DFT results

BaSrBi$_{2}$O$_{2}$Se$_{3}$ (Cm) by DD-r2SCANH -> calculated electronic band gap 2.1 eV